Task: estimate the r2SCAN-D4//ωB97X-D3(BJ) result for the protolytic cleavage of a ligand from RhCl3 by (CH3)3CNH2 yielding Rh((CH3)3CNH)Cl2 and HCl in the gas phase (remark: the same calculation in ωB97M-V missed its lab check on activation energies; a ground state's spin is unsure).
Answer: enthalpic barrier at 298 K from infinitely separated reactants along the triplet reaction path -33.3 kJ mol⁻¹